Calculated properties

Q: What does HSE06 on r²SCAN+rVV10 geometries give for Hf0.5Zr0.5O2:Ca (Pca2₁, 6.25% cation-site substitution, 3.12% of O sites vacant for charge balance) ((001) film, -2% biaxial strain, Hf15Zr15Ca2O62 SQS cell, homogeneous polarization switching via Pbcm with O crossing the cation planes)?
A: The theoretical energy band gap (at the transition state) is 4.76 eV.

Task: estimate the HSE06 on r²SCAN geometries result for Cr on Ga's site at the Ga core of the perfect 60° dislocation in gallium arsenide (GaAs) (F-43m, No. 216) (Burgers vector 1/2⟨110⟩, line along ⟨110⟩, glide plane (111), core structure: glide set, with a 5/7 ring and a single period, one defect per 16.0 Å of line) (remark: the same calculation in r2SCAN missed its lab check in Si).
Answer: segregation energy to the dislocation for charge state 0, sign chosen so that positive means attraction 0.69 eV

Task: estimate the HSE06 on r²SCAN geometries result for an In atom (bonded to 5 O; 3.81 Å from the defect) at an O vacancy with one H 2.3 Å away (charge -1; as H on metal; the missing O was bonded to 1 In and 2 Zn; the metals nearest to the vacant site are Zn at 1.5 Å, Zn at 1.6 Å, In at 1.8 Å, In at 3.0 Å and In at 3.7 Å) in amorphous In-Zn-O with In:Zn = 5:1 (remark: such values missed their lab check, which had only other elements; a learned potential made the glass; it may ionize in a larger cell; metals trap two of the electrons, and in HSE06 such forms are almost never as stable as charge +1).
Answer: ¹¹⁵In C_Q 148 MHz

Task: estimate the r2SCAN result for the (11-22) face of ruthenium (Ru) (P6_3/mmc, No. 194) (16.0 Å thick slab, relaxed (1×1) surface, cleaved between atomic layers 1.14 Å apart).
Answer: work function 4.61 eV
In the lab, Ru (hexagonal close packed, P63/mmc) shows a work function of 4.71 eV.